{"compound": "interstitial H in a heterostructure of amorphous ZrO2 between TiN(001) electrodes", "system": "1.8 Å from the outermost atomic plane of the electrode at interface 1, 8.6×10¹³ cm⁻²", "method": "DFT-HSE06", "remark": "one site in one model", "number of electrons donated to the metal gate by the defect, Bader partitioning": 0.38, "Bader partial charge of H [e]": -0.61}
{"compound": "O vacancy in an Mo(110)/amorphous Al2O3/Mo(110) stack with 6.2 more O per nm²", "system": "in the a-Al2O3 dielectric, 3.7 Å from the terminating plane of the electrode at interface 1, first shell of 3 Al, density per area 8.9×10¹³ cm⁻²", "method": "LAK", "remark": "one site in one model; unstable Bader basins", "number of electrons donated to the metal gate by the defect, Bader partitioning": 0.00}
{"compound": "La_Hf in W(001)/o-Hf0.5Zr0.5O2/W(001)", "system": "site 2.4 Å from the electrode's outer plane (interface 1), 6 O neighbours, 7.5×10¹³ /cm²", "method": "DFT-HSE06", "remark": "one site in one model; includes another atom's leaving its site", "number of electrons donated to the metal gate by the defect, Bader partitioning": -0.11, "Bader partial charge of La [e]": 1.97}
{"compound": "C replacing O in the Ti3AlC(001)/m-HfO2(001)/Ti3AlC(001) MIM stack", "system": "interface 1, 1.5 Å from the electrode's outermost plane, site bonded to 2 Hf and 1 Ti, 7.5×10¹³ /cm²", "method": "DFT-r2SCAN", "remark": "one site in one model; the defect moves or rebonds away from this site", "number of electrons donated to the metal gate by the defect, Bader partitioning": -1.23, "shortest bond length of the C atom, to Al [Å]": 2.01, "Bader partial charge of C [e]": -2.30}
{"compound": "Si substituting for Hf in a TiN(001)/monoclinic HfO2(010)/TiN(001) stack carrying 7.5 extra O atoms per nm²", "system": "in monoclinic HfO2, 3.4 Å from the outermost electrode layer at interface 1, site with 7 O nearest neighbours, areal density 9.4×10¹³ cm⁻²", "method": "DFT-HSE06", "remark": "one site in one model; the defect moves or rebonds away from this site", "number of electrons donated to the metal gate by the defect, Bader partitioning": 0.01, "Bader partial charge of Si [e]": 3.30}
{"compound": "Cl on O's site in a stack of amorphous HfO2 between W(110) electrodes with 6.2 more O per nm²", "system": "1.6 Å from the electrode's outer plane at interface 1, at a site bonded to 1 Hf + 2 W, 8.8×10¹³ per cm²", "method": "DFT-HSE06", "remark": "one site in one model", "number of electrons donated to the metal gate by the defect, Bader partitioning": 0.61, "Bader partial charge of Cl [e]": -0.71}
{"compound": "Cl on O's site in a stack of amorphous HfO2 between TaN(001) electrodes", "system": "2.0 Å from the electrode's outer plane at interface 1, at a site bonded to 3 Hf + 1 Ta, 8.0×10¹³ per cm²", "method": "DFT-r2SCAN", "remark": "one site in one model", "number of electrons donated to the metal gate by the defect, Bader partitioning": 0.33, "shortest bond length of the Cl atom, to Ta [Å]": 2.46, "Bader partial charge of Cl [e]": -0.73}
{"compound": "V_O in a monoclinic-HfO2(010) stack between Mo(110) electrodes", "system": "interface 1, 1.6 Å from the electrode's outermost plane, site bonded to 2 Hf and 2 Mo, 9.4×10¹³ /cm²", "method": "LAK", "remark": "one site in one model", "number of electrons donated to the metal gate by the defect, Bader partitioning": 1.00}